DFT results

At the r²SCAN level, Fe4GaSb12 (Im-3) shows a nearest-neighbour Fe–Sb distance of 2.58 angstrom and a nearest-neighbour Ga–Sb distance of 3.43 angstrom.
According to r²SCAN, Ir$_4$MnLa$_2$Ge$_3$ (P-4m2) has a mean atoms-in-molecules (AIM) charge on La of 1.63 e, a mean atoms-in-molecules (AIM) charge on Mn of 0.74 e, a mean atoms-in-molecules (AIM) charge on Ir of -1.16 e and a mean atoms-in-molecules (AIM) charge on Ge of 0.22 e.
At the r²SCAN level, Cu$_2$RhMg$_3$Y$_3$ (P-62m) shows a volume of 21 Å³ per atom.
According to r²SCAN, ZnAuIrNb (P4mm) has a heat of formation of -0.4 eV/atom.